Simulation summary

Calculations on the hafnium-vacancy pair (Hf_Al–V_N) in wurtzite AlN (charge -1, spin 1/2, about C1 symmetry, nucleus: Al with 4 N at 1.87 to 1.90 Å, 5.28 Å from the atom with the most spin) with PBEsol on HSE06 geometries (remark: the isotropic part lacks core polarization) yield a ²⁷Al isotropic hyperfine coupling constant of 29.7 MHz and a ²⁷Al anisotropic hyperfine constant b (A∥ = a + 2b) of 1.98 MHz. Calculations on C on O's site next to F on O's site in alpha-Al2O3 (R-3c) (charge +1, spin 1, about C1 symmetry, nucleus: Al with 4 O at 1.80 to 1.91 Å, 1 F at 1.97 Å and 1 C at 2.09 Å, 2.09 Å from the atom with the most spin) with hybrid DFT (HSE06) (remark: the ground state is unsure; the isotropic part lacks core polarization) yield a ²⁷Al isotropic hyperfine coupling constant of 44.4 MHz and a ²⁷Al anisotropic hyperfine constant b (A∥ = a + 2b) of 7.31 MHz.